Computed values

Within DFT-HSE06, Sc on Mg's site next to interstitial H in MgO (Fm-3m) (charge +1, spin 1/2, about C3v symmetry, nucleus: Mg with 6 O at 2.06 to 2.14 Å, 3.62 Å from the atom with the most spin, mean of 6 alike) (remark: this charge is never the stable one) is found to have a quadrupole coupling eQVzz/h of ²⁵Mg of -1.91 MHz, a field-gradient asymmetry η of 0.35 and a net spin on the atom (in its Voronoi cell) of 0.002 electrons.
Mg_Si–F_C in 4H-silicon carbide (4H polytype, charge 0, spin 1/2, on the hexagonal site of C and the quasi-cubic site of Si, about C1 symmetry, nucleus: Mg with 1 F at 2.06 Å and 3 C at 2.06 to 2.07 Å, part of the defect, 3.26 Å from the atom with the most spin) was studied in DD-PBE0 on HSE06 geometries (remark: this charge is never the stable one), where its quadrupole coupling eQVzz/h of ²⁵Mg equals 21.8 MHz and its net spin on the atom (in its Voronoi cell) equals 0.029 electrons.
Ta_Hf–Mg_Hf in ferroelectric orthorhombic hafnium oxide (charge 0, spin 1/2, about C1 symmetry, nucleus: Mg with 7 O at 2.10 to 2.44 Å, part of the defect, 2.1 Å from the atom with the most spin) was studied in DFT-HSE06 (remark: this charge is never the stable one; the electron may be partly the host's own), where its quadrupole coupling eQVzz/h of ²⁵Mg equals 8.46 MHz, its field-gradient asymmetry η equals 0.35, its net spin on the atom (in its Voronoi cell) equals -0.005 electrons, its net s spin on the atom (in its PAW sphere) equals -0.001 electrons and its net p spin on the atom (in its PAW sphere) equals -0.001 electrons.
Within DD-PBE0 on HSE06 geometries, Mg_C–Al_C in carbon (C) (Fd-3m) (charge 0, spin 1/2, about Cs symmetry, nucleus: Mg with 9 C at 1.82 to 2.09 Å and 1 Al at 2.16 Å, part of the defect, 3.59 Å from the atom with the most spin) is found to have a quadrupole coupling eQVzz/h of ²⁵Mg of 8.68 MHz and a net spin on the atom (in its Voronoi cell) of 0.008 electrons.